Computed values

Compound	Space group	Functional	Average phonon-limited current spin polarization [%]	Phonon-limited current spin polarization P, maximized over direction [%]	Unsigned mean current spin polarisation with phonon scattering alone [%]	Intrinsic (phonon-limited) resistivity along the easy transport direction at 300 K [μΩ-cm]
FeCo4Ni4	I4/mmm, #139	PBEsol	94	95	94	2.23
ScFe6Ga6	Immm, #71	PBEsol	50	72	50	11.68
CsCl-type MnNi	-	PBEsol	83	83	83	3.24
MnCo5Al4	P4/mmm	PBEsol	-67	71	67	10.32
triiron boride	Cmcm, #63	PBEsol	44	53	44	42.02
FeNi8	I4/mmm, #139	PBEsol	84	84	84	1.92
Fe8Co2Ga	C2/m, #12	PBEsol	87	90	87	11.52
Mn7Ni9	I4/mmm	PBEsol	4	16	4	17.67
MnFe4SiB2	I4/mcm	PBEsol	48	52	48	58.33
Fe2Co3Al	Cmmm, #65	PBEsol	88	95	88	4.54
HfFe6Ga6	Immm, #71	PBEsol	34	62	34	21.47
Fe5Co4Ge	C2/m, #12	PBEsol	93	95	93	6.95
Fe13Ge3	Pm-3m, #221	PBEsol	60	60	60	31.24
YMn4In4Al4	I4/mmm	PBEsol	47	50	47	32.54
nickel	-	PBEsol	73	73	73	1.70
Fe2Co2Ge	R-3m, #166	PBEsol	79	80	79	6.76